{"compound": "Ti₃CrN₄", "space_group": "Pm3̄m", "method": "MACE-MPA-0 (machine-learned potential)", "E_f [eV/atom]": -1.43}
{"compound": "Al₂InGa₃As₄N₂", "space_group": "Cm", "method": "PBEsol", "bulk elastic modulus [GPa]": 92}